Calculations on Fe₃TaO₆ (space group #1) with r2SCAN+U yield a maximum local magnetic moment of 3.88 μ_B, a μ0M of 0.32 T and an energy change from FM to the most stable non-FM ordering of -72 meV per magnetic atom. Calculations on BaMn(CO3)2 (space group R-3) with r2SCAN+U yield a maximum local magnetic moment of 4.27 μ_B, a μ0M of 0.00 T and an energy change from FM to the most stable non-FM ordering of -8 meV per magnetic atom. Calculations on Mn₂BrCl₃ (space group #4) with r2SCAN+U yield a maximum local magnetic moment of 4.48 μ_B, a μ0M of 0.00 T and an energy change from FM to the most stable non-FM ordering of -27 meV per magnetic atom. Calculations on VMnNi6 (space group P4/mmm) with r2SCAN+rVV10 yield a maximum local magnetic moment of 3.47 μ_B, a μ0M of 0.66 T, an absolute DOS spin polarization at EF of 61 % and an energy change from FM to the most stable non-FM ordering of 10 meV per magnetic atom.